Formula  Case  Method  Remark  Stable charge with the Fermi level at the VBM of 4H-SiC [e]  Stable charge with the Fermi level at the CBM of 4H-SiC [e]
a C dangling bond (backed by three Si, a C adatom over a second-layer C) with added OH near the interface of SiO2 on the polar faces of 4H-SiC  0.4 Å into the amorphous SiO2 from interface 1, the Si face, (0001), of 4H-SiC against SiO2  HSE06  one site in one model; shallow levels aren't counted; a lower structure may be missing; the defect moves or rebonds away from this site; its depth differs with its charge  2  0.00